When ReHf2WS5Se3 [Pm] is calculated with PBE+D3(BJ), the D(E) averaged from about 0.4 eV below to about 0.4 eV above E_F is 0.423 states/eV per atom.
When WV2P3 [P-62c] is calculated with DFT (PBE), the D(E) averaged from about 0.4 eV below to about 0.4 eV above E_F is 0.460 states/eV per atom.
When Al7Rh3TiW [P312] is calculated with DFT (PBE), the D(E) averaged from about 0.4 eV below to about 0.4 eV above E_F is 0.726 states/eV per atom.
We ran DFT (PBEsol) on WTaB4 [P-6m2] and found that its D(E) averaged from about 0.4 eV below to about 0.4 eV above E_F is 0.228 states/eV per atom.